Calculated properties

Within ωB97M-V//ωB97X-D3(BJ), gaseous Sc(NH2)2 (name: diamidoscandium) is found to have a Sc-centred 4s character of the orbital holding the additional electron in the structurally relaxed anion of 61 %, a Sc-centred 3d character of the orbital holding the additional electron in the structurally relaxed anion of 15 %, a share of the attached electron's orbital in the relaxed anion not accounted for by the isolated atoms' occupied shells of 19 % and an rms radius of the added electron's orbital at the anion equilibrium geometry of 2.6 angstrom.